Relaxed structures from a DFT study of H2O adsorbed on Ru(0001) precovered with 1.9 chd per nm²

They can include metastable forms and reference structures, such as a clean host or a free molecule. Learned potentials proposed many of the starting structures, and made any amorphous part.

A slab (C18H26ORu100), relaxed in rev-vdW-DF2 with the first 50 atoms held:
145
Lattice="13.5531 0 0 -6.7765 11.7373 0 0 0 22.5" pbc="T T F"
Ru 0 1.565 6
Ru 2.711 1.565 6
Ru 5.421 1.565 6
Ru 8.132 1.565 6
Ru 10.842 1.565 6
Ru -1.355 3.912 6
Ru 1.355 3.912 6
Ru 4.066 3.912 6
Ru 6.777 3.912 6
Ru 9.487 3.912 6
Ru -2.711 6.26 6
Ru 0 6.26 6
Ru 2.711 6.26 6
Ru 5.421 6.26 6
Ru 8.132 6.26 6
Ru -4.066 8.607 6
Ru -1.355 8.607 6
Ru 1.355 8.607 6
Ru 4.066 8.607 6
Ru 6.776 8.607 6
Ru -5.421 10.955 6
Ru -2.711 10.955 6
Ru 0 10.955 6
Ru 2.711 10.955 6
Ru 5.421 10.955 6
Ru 1.355 0.782 8.138
Ru 4.066 0.782 8.138
Ru 6.777 0.782 8.138
Ru 9.487 0.782 8.138
Ru 12.198 0.782 8.138
Ru 0 3.13 8.138
Ru 2.711 3.13 8.138
Ru 5.421 3.13 8.138
Ru 8.132 3.13 8.138
Ru 10.843 3.13 8.138
Ru -1.355 5.477 8.138
Ru 1.355 5.477 8.138
Ru 4.066 5.477 8.138
Ru 6.777 5.477 8.138
Ru 9.487 5.477 8.138
Ru -2.711 7.825 8.138
Ru 0 7.825 8.138
Ru 2.711 7.825 8.138
Ru 5.421 7.825 8.138
Ru 8.132 7.825 8.138
Ru -4.066 10.172 8.138
Ru -1.355 10.172 8.138
Ru 1.355 10.172 8.138
Ru 4.066 10.172 8.138
Ru 6.777 10.172 8.138
Ru -1.355 3.909 10.249
Ru 0.003 1.573 10.267
Ru 2.704 1.569 10.276
Ru 5.424 1.57 10.276
Ru 8.127 1.569 10.281
Ru 10.84 1.558 10.296
Ru 1.348 3.913 10.272
Ru 4.068 3.916 10.268
Ru 6.778 3.913 10.259
Ru 9.484 3.933 10.289
Ru -0.008 6.244 10.301
Ru -2.699 6.261 10.271
Ru 2.713 6.258 10.279
Ru 5.418 6.262 10.281
Ru 8.139 6.254 10.288
Ru -4.063 8.607 10.258
Ru -1.356 8.616 10.279
Ru 1.356 8.607 10.268
Ru 4.064 8.613 10.256
Ru 6.774 8.607 10.267
Ru -5.428 10.961 10.263
Ru -2.723 10.956 10.26
Ru 0.005 10.96 10.264
Ru 2.709 10.95 10.262
Ru 5.426 10.954 10.275
Ru 4.071 0.837 12.312
Ru 9.491 0.77 12.333
Ru 12.195 0.775 12.333
Ru 0.025 3.12 12.324
Ru 2.729 3.136 12.324
Ru 10.843 3.11 12.332
Ru 5.41 3.169 12.333
Ru 8.109 3.157 12.323
Ru 4.092 5.474 12.337
Ru 6.753 5.486 12.336
Ru 0.036 7.811 12.313
Ru 2.744 7.832 12.323
Ru 5.392 7.801 12.328
Ru 8.076 7.821 12.307
Ru -2.736 7.851 12.346
Ru 4.039 10.15 12.321
Ru 1.398 0.808 12.379
Ru 6.792 0.818 12.403
Ru 1.387 5.477 12.365
Ru 9.456 5.52 12.446
Ru 1.349 10.11 12.379
Ru -4.083 10.205 12.368
Ru -1.327 10.162 12.361
Ru 6.737 10.156 12.397
Ru -1.331 5.455 12.454
H 10.752 2.818 14.215
C -3.095 6.476 14.342
H 9.194 0.603 14.396
H 12.393 0.578 14.364
C 0.681 9.818 14.446
C -0.736 10.29 14.443
C -4.561 10.656 14.445
C 1.891 0.378 14.465
C -1.712 6.025 14.51
H -3.282 7.566 14.491
C 7.83 9.787 14.482
C -0.891 11.73 14.48
C 7.007 0.885 14.583
C -1.434 4.622 14.553
C 9.371 5.563 14.619
C 6.491 10.29 14.578
H 4.891 0.398 14.711
H 2.775 0.982 14.732
H 2.253 4.731 14.714
O 1.659 5.518 14.724
H 2.29 6.275 14.691
H 0.733 8.741 14.699
H 7.987 8.719 14.7
H 6.749 1.905 14.889
H -0.433 4.355 14.9
H 8.419 6.019 14.912
H -0.971 6.738 14.883
H 5.736 9.549 14.862
C 11.023 3.651 14.958
H -1.485 9.707 15
H -3.682 10.305 15.01
C 8.338 0.377 15.109
C 6.237 11.695 15.09
C 0.741 0.722 15.414
H 0.55 1.808 15.415
H 8.893 3.6 15.374
C 9.725 4.323 15.411
H 2.6 10.226 15.401
C 1.568 10.614 15.409
H 11.42 3.009 15.767
H 8.618 0.952 16.012
H 5.572 11.647 15.974
H 1.055 0.446 16.444
H 1.171 10.467 16.436
H 9.842 4.619 16.475

A slab (C18H26ORu100), relaxed in rev-vdW-DF2 with the first 50 atoms held:
145
Lattice="13.5531 0 0 -6.7765 11.7373 0 0 0 22.5" pbc="T T F"
Ru 0 1.565 6
Ru 2.711 1.565 6
Ru 5.421 1.565 6
Ru 8.132 1.565 6
Ru 10.842 1.565 6
Ru -1.355 3.912 6
Ru 1.355 3.912 6
Ru 4.066 3.912 6
Ru 6.777 3.912 6
Ru 9.487 3.912 6
Ru -2.711 6.26 6
Ru 0 6.26 6
Ru 2.711 6.26 6
Ru 5.421 6.26 6
Ru 8.132 6.26 6
Ru -4.066 8.607 6
Ru -1.355 8.607 6
Ru 1.355 8.607 6
Ru 4.066 8.607 6
Ru 6.776 8.607 6
Ru -5.421 10.955 6
Ru -2.711 10.955 6
Ru 0 10.955 6
Ru 2.711 10.955 6
Ru 5.421 10.955 6
Ru 1.355 0.782 8.138
Ru 4.066 0.782 8.138
Ru 6.777 0.782 8.138
Ru 9.487 0.782 8.138
Ru 12.198 0.782 8.138
Ru 0 3.13 8.138
Ru 2.711 3.13 8.138
Ru 5.421 3.13 8.138
Ru 8.132 3.13 8.138
Ru 10.843 3.13 8.138
Ru -1.355 5.477 8.138
Ru 1.355 5.477 8.138
Ru 4.066 5.477 8.138
Ru 6.777 5.477 8.138
Ru 9.487 5.477 8.138
Ru -2.711 7.825 8.138
Ru 0 7.825 8.138
Ru 2.711 7.825 8.138
Ru 5.421 7.825 8.138
Ru 8.132 7.825 8.138
Ru -4.066 10.172 8.138
Ru -1.355 10.172 8.138
Ru 1.355 10.172 8.138
Ru 4.066 10.172 8.138
Ru 6.777 10.172 8.138
Ru 6.784 3.921 10.25
Ru 5.412 10.952 10.249
Ru 0.022 1.556 10.277
Ru 2.706 1.56 10.281
Ru 5.433 1.564 10.271
Ru 8.131 1.571 10.251
Ru 10.844 1.571 10.283
Ru -1.358 3.906 10.256
Ru 1.352 3.914 10.251
Ru 4.069 3.917 10.275
Ru 9.493 3.92 10.264
Ru -2.71 6.248 10.283
Ru -0.007 6.254 10.283
Ru 2.712 6.26 10.273
Ru 5.418 6.26 10.279
Ru 8.134 6.269 10.271
Ru -4.076 8.612 10.272
Ru -1.351 8.608 10.28
Ru 1.353 8.614 10.281
Ru 4.066 8.616 10.269
Ru 6.775 8.619 10.3
Ru -5.419 10.944 10.264
Ru 2.696 10.944 10.292
Ru -2.709 10.956 10.274
Ru -0.006 10.963 10.261
Ru 4.093 0.84 12.305
Ru 9.495 0.806 12.318
Ru 12.192 0.793 12.315
Ru 0.053 3.131 12.306
Ru 2.728 3.149 12.328
Ru 10.858 3.143 12.333
Ru 5.413 3.161 12.324
Ru 8.109 3.151 12.306
Ru 6.757 5.45 12.319
Ru 1.386 5.472 12.334
Ru 4.057 5.457 12.338
Ru -2.699 7.85 12.324
Ru 0.033 7.779 12.316
Ru 2.702 7.8 12.325
Ru 8.112 7.802 12.313
Ru -4.012 10.185 12.349
Ru -1.359 10.151 12.344
Ru 4.06 10.156 12.321
Ru 1.407 0.793 12.438
Ru -1.327 5.455 12.441
Ru 5.409 7.801 12.362
Ru 1.347 10.134 12.446
Ru 6.778 0.845 12.478
Ru 9.458 5.531 12.477
Ru 6.746 10.165 12.457
H 9.671 0.928 14.243
H 12.036 1 14.225
H -2.755 8.114 14.234
C -0.024 10.506 14.335
C -5.027 11.142 14.327
C -2.364 4.474 14.382
C 6.407 0.179 14.512
H 11.399 3.395 14.537
C 9.806 4.9 14.537
H -0.85 9.773 14.483
C 7.443 10.178 14.505
H -3.986 10.753 14.458
C 1.524 0.805 14.609
C 7.447 1.158 14.591
C -1.287 5.412 14.612
C 9.498 6.297 14.592
C 1.322 10.057 14.621
C 6.093 10.65 14.561
H 5.653 6.603 14.653
H 4.331 7.393 14.703
O 5.308 7.524 14.735
H 5.398 0.421 14.857
H 2.409 1.386 14.894
H 7.142 2.146 14.948
H 9.069 4.159 14.857
H -0.328 4.967 14.901
H 8.493 6.546 14.946
H 1.42 9.005 14.914
H 7.687 9.173 14.862
H 5.361 9.919 14.913
C 12.6 0.349 14.979
C 8.844 0.728 15.007
C -2.974 7.285 14.994
C 0.29 1.123 15.423
H 0.089 2.207 15.401
C -1.653 6.642 15.418
H -0.838 7.384 15.372
C 2.163 11.004 15.45
H 3.214 10.675 15.451
H 11.854 0.338 15.796
H 9.189 1.393 15.821
H -3.366 7.916 15.815
H 0.499 0.86 16.481
H -1.744 6.336 16.482
H 1.811 10.941 16.501

A slab (C18H26ORu100), relaxed in rev-vdW-DF2 with the first 50 atoms held:
145
Lattice="13.5531 0 0 -6.7765 11.7373 0 0 0 22.5" pbc="T T F"
Ru 0 1.565 6
Ru 2.711 1.565 6
Ru 5.421 1.565 6
Ru 8.132 1.565 6
Ru 10.842 1.565 6
Ru -1.355 3.912 6
Ru 1.355 3.912 6
Ru 4.066 3.912 6
Ru 6.777 3.912 6
Ru 9.487 3.912 6
Ru -2.711 6.26 6
Ru 0 6.26 6
Ru 2.711 6.26 6
Ru 5.421 6.26 6
Ru 8.132 6.26 6
Ru -4.066 8.607 6
Ru -1.355 8.607 6
Ru 1.355 8.607 6
Ru 4.066 8.607 6
Ru 6.776 8.607 6
Ru -5.421 10.955 6
Ru -2.711 10.955 6
Ru 0 10.955 6
Ru 2.711 10.955 6
Ru 5.421 10.955 6
Ru 1.355 0.782 8.138
Ru 4.066 0.782 8.138
Ru 6.777 0.782 8.138
Ru 9.487 0.782 8.138
Ru 12.198 0.782 8.138
Ru 0 3.13 8.138
Ru 2.711 3.13 8.138
Ru 5.421 3.13 8.138
Ru 8.132 3.13 8.138
Ru 10.843 3.13 8.138
Ru -1.355 5.477 8.138
Ru 1.355 5.477 8.138
Ru 4.066 5.477 8.138
Ru 6.777 5.477 8.138
Ru 9.487 5.477 8.138
Ru -2.711 7.825 8.138
Ru 0 7.825 8.138
Ru 2.711 7.825 8.138
Ru 5.421 7.825 8.138
Ru 8.132 7.825 8.138
Ru -4.066 10.172 8.138
Ru -1.355 10.172 8.138
Ru 1.355 10.172 8.138
Ru 4.066 10.172 8.138
Ru 6.777 10.172 8.138
Ru -1.348 3.904 10.25
Ru 0.017 1.559 10.293
Ru 2.7 1.563 10.288
Ru 5.419 1.569 10.268
Ru 8.128 1.569 10.279
Ru 10.835 1.563 10.29
Ru 1.35 3.911 10.27
Ru 4.066 3.915 10.272
Ru 6.78 3.911 10.255
Ru 9.485 3.937 10.287
Ru -0.008 6.244 10.301
Ru -2.698 6.265 10.269
Ru 2.712 6.257 10.279
Ru 5.418 6.261 10.278
Ru 8.139 6.258 10.28
Ru -4.064 8.61 10.275
Ru -1.353 8.613 10.278
Ru 1.354 8.607 10.27
Ru 4.066 8.614 10.257
Ru 6.77 8.617 10.272
Ru -5.427 10.946 10.264
Ru 2.71 10.948 10.262
Ru -2.716 10.957 10.256
Ru 0.007 10.959 10.261
Ru 5.421 10.957 10.252
Ru 4.088 0.838 12.307
Ru 9.482 0.775 12.328
Ru 12.183 0.778 12.324
Ru 0.018 3.13 12.323
Ru 2.74 3.133 12.327
Ru 10.836 3.116 12.325
Ru 5.412 3.172 12.33
Ru 8.112 3.158 12.32
Ru 4.091 5.476 12.337
Ru 6.757 5.482 12.331
Ru 0.039 7.808 12.315
Ru 2.742 7.831 12.322
Ru 5.403 7.801 12.329
Ru 8.072 7.819 12.304
Ru 4.05 10.143 12.318
Ru -4.035 10.171 12.339
Ru 1.397 0.788 12.449
Ru 6.786 0.822 12.4
Ru 1.388 5.476 12.365
Ru 9.457 5.522 12.44
Ru -2.753 7.872 12.353
Ru 1.352 10.117 12.379
Ru -1.324 10.166 12.361
Ru -1.325 5.447 12.464
Ru 6.735 10.142 12.47
H 11.995 0.862 14.249
H 10.715 2.878 14.229
C -3.061 6.508 14.325
C -4.994 11.165 14.33
H 9.194 0.627 14.386
C 0.673 9.851 14.448
C -0.743 10.33 14.442
C 5.888 0.036 14.471
C -1.687 6.046 14.509
H -3.238 7.606 14.459
C 7.51 10.158 14.507
H -3.946 10.817 14.483
C 1.49 0.815 14.622
C 7.012 0.923 14.578
C -1.428 4.639 14.564
C 9.388 5.62 14.612
C 6.143 10.564 14.592
H 4.892 0.453 14.694
H 2.319 4.775 14.695
O 1.669 5.516 14.735
H 2.244 6.317 14.696
H 0.718 8.776 14.708
H 7.809 9.161 14.848
H 2.348 1.432 14.914
H 6.761 1.947 14.877
H -0.431 4.365 14.919
H 8.445 6.1 14.895
H -0.94 6.756 14.878
H 5.439 9.803 14.942
C 12.587 0.249 15.009
C 11.01 3.692 14.98
H -1.494 9.758 15.009
C 8.34 0.409 15.104
H 8.882 3.679 15.405
C 9.724 4.391 15.427
H 2.59 10.253 15.406
C 1.561 10.648 15.41
C 0.25 1.064 15.453
H 0.007 2.138 15.46
H 11.838 0.21 15.823
H 11.388 3.048 15.796
H 8.626 0.987 16.004
H 1.162 10.508 16.437
H 0.484 0.787 16.502
H 9.85 4.703 16.484

A slab (C18H26ORu100), relaxed in rev-vdW-DF2 with the first 50 atoms held:
145
Lattice="13.5531 0 0 -6.7765 11.7373 0 0 0 22.5" pbc="T T F"
Ru 0 1.565 6
Ru 2.711 1.565 6
Ru 5.421 1.565 6
Ru 8.132 1.565 6
Ru 10.842 1.565 6
Ru -1.355 3.912 6
Ru 1.355 3.912 6
Ru 4.066 3.912 6
Ru 6.777 3.912 6
Ru 9.487 3.912 6
Ru -2.711 6.26 6
Ru 0 6.26 6
Ru 2.711 6.26 6
Ru 5.421 6.26 6
Ru 8.132 6.26 6
Ru -4.066 8.607 6
Ru -1.355 8.607 6
Ru 1.355 8.607 6
Ru 4.066 8.607 6
Ru 6.776 8.607 6
Ru -5.421 10.955 6
Ru -2.711 10.955 6
Ru 0 10.955 6
Ru 2.711 10.955 6
Ru 5.421 10.955 6
Ru 1.355 0.782 8.138
Ru 4.066 0.782 8.138
Ru 6.777 0.782 8.138
Ru 9.487 0.782 8.138
Ru 12.198 0.782 8.138
Ru 0 3.13 8.138
Ru 2.711 3.13 8.138
Ru 5.421 3.13 8.138
Ru 8.132 3.13 8.138
Ru 10.843 3.13 8.138
Ru -1.355 5.477 8.138
Ru 1.355 5.477 8.138
Ru 4.066 5.477 8.138
Ru 6.777 5.477 8.138
Ru 9.487 5.477 8.138
Ru -2.711 7.825 8.138
Ru 0 7.825 8.138
Ru 2.711 7.825 8.138
Ru 5.421 7.825 8.138
Ru 8.132 7.825 8.138
Ru -4.066 10.172 8.138
Ru -1.355 10.172 8.138
Ru 1.355 10.172 8.138
Ru 4.066 10.172 8.138
Ru 6.777 10.172 8.138
Ru -2.714 10.958 10.248
Ru 2.716 10.962 10.247
Ru 0.001 1.555 10.283
Ru 2.702 1.559 10.282
Ru 5.421 1.563 10.284
Ru 8.128 1.57 10.279
Ru 10.845 1.572 10.277
Ru -1.365 3.92 10.269
Ru 1.359 3.914 10.278
Ru 4.064 3.92 10.285
Ru 6.778 3.92 10.256
Ru 9.484 3.922 10.288
Ru -2.708 6.248 10.263
Ru 0.001 6.261 10.274
Ru 2.705 6.269 10.26
Ru 5.406 6.25 10.29
Ru 8.124 6.256 10.254
Ru -4.046 8.595 10.279
Ru -1.36 8.604 10.28
Ru 1.367 8.61 10.268
Ru 4.065 8.615 10.252
Ru 6.778 8.612 10.285
Ru -5.426 10.948 10.257
Ru 0.003 10.961 10.283
Ru 5.428 10.962 10.263
Ru 4.074 0.774 12.327
Ru 9.47 0.775 12.321
Ru 2.741 3.082 12.316
Ru 5.423 3.121 12.327
Ru 8.122 3.121 12.326
Ru 10.8 3.109 12.315
Ru 0.013 3.157 12.322
Ru 6.777 5.447 12.321
Ru -1.301 5.49 12.348
Ru 1.353 5.458 12.342
Ru 8.126 7.833 12.316
Ru 0.029 7.886 12.304
Ru 5.428 7.851 12.319
Ru -4.011 10.173 12.31
Ru -1.347 10.18 12.325
Ru 1.36 10.189 12.32
Ru 4.041 10.194 12.308
Ru 6.793 10.183 12.335
Ru 1.381 0.76 12.441
Ru 6.781 0.79 12.377
Ru 4.058 5.437 12.446
Ru -2.662 7.834 12.442
Ru 12.168 0.839 12.47
Ru 9.443 5.453 12.482
Ru 2.712 7.89 12.486
H -0.063 3.417 14.234
H 5.625 7.95 14.24
H 7.968 7.967 14.249
C 2.707 5.786 14.335
C -2.288 6.462 14.325
C -6.456 11.512 14.38
C 12.491 0.204 14.532
H 1.881 5.053 14.484
C 10.204 5.474 14.514
H -1.24 6.096 14.455
C 2.362 7.197 14.516
H 7.306 10.432 14.534
C 1.398 0.711 14.614
C 12.187 1.602 14.583
C 4.053 5.337 14.617
C 8.845 5.911 14.599
C -2.542 7.856 14.613
C 3.401 8.175 14.597
O 6.746 0.68 14.716
H 5.86 0.254 14.75
H 4.973 11.201 14.846
H 0.605 11.667 14.754
H 2.354 0.26 14.905
H 11.177 1.854 14.922
H 4.156 4.284 14.905
H 10.485 4.475 14.862
H 1.354 7.436 14.868
H -1.667 8.454 14.893
C -0.286 2.586 14.992
H 8.129 5.166 14.959
C 8.547 7.343 15.011
C 4.8 7.745 15.004
H 3.098 9.162 14.961
C 1.033 1.939 15.42
H 1.85 2.679 15.38
H 5.951 5.952 15.431
C 4.901 6.282 15.441
C -3.776 8.147 15.438
H -4.004 9.226 15.415
H -0.679 3.217 15.813
H 7.81 7.326 15.835
H 5.148 8.408 15.82
H 0.936 1.631 16.483
H 4.558 6.214 16.495
H -3.548 7.893 16.495
